Calculated properties

formula  space group  system  method  result
BaHCl  P4/nmm  (100) surface, 6.6 Å film  DFT-PBE  film thickness measured between the outermost atomic centers 4.609 Å; shortest nearest-neighbor distance 2.533 Å
ordered Ga0.5Al0.5N(010)  Cm  7.9 Å film  PBE+D3(BJ)  electron affinity χ 3.6 eV